First-principles data

DD-RSH-CAM run on Al₇BN₈ (Cm), Ge replacing B (GeB), alloy with ordered site occupancies (remark: this method missed its lab check) finished: transition level above valence band (+1/-1) = 4.57 eV, transition level below conduction band (+1/-1) = 1.34 eV
harmonic transition-state theory on optB88-vdW//rev-vdW-DF2 run on *CHNH₂ → *CNH₂ + *H over Co(0001) (remark: the same calculation in rev-vdW-DF2 missed its lab check on barriers; the program warned about an electronic state) finished: log10 of the forward rate constant in s⁻¹ (200 °C) = 13.0, log10 of the forward rate constant in s⁻¹ (300 °C) = 13.1, log10 of the forward rate constant in s⁻¹ (400 °C) = 13.1, log10 of the backward rate constant in s⁻¹ (300 °C, per site at unit coverages) = 6.0
HSE06 on r2SCAN geometries run on amorphous In-Ga-Zn oxide (In:Ga:Zn = 2:1:3), O atom (bonded to 1 In, 1 Ga and 2 Zn; 2.77 Å from the defect) at an O vacancy holding one H (charge +1; as H on metal; the missing O was bonded to 1 In, 2 Ga and 1 Zn; nearest metals Ga at 1.8 Å, Zn at 2.0 Å, Ga at 2.3 Å, In at 2.6 Å and In at 3.3 Å) (remark: such values missed their lab check; a learned potential made the glass) finished: quadrupole coupling C_Q of ¹⁷O = 2.07 MHz
ωB97X-D3(BJ) run on gaseous PbI3⁺, singlet, rearranged, cation of: lead triiodide finished: shortest Pb-I distance = 2.677 Å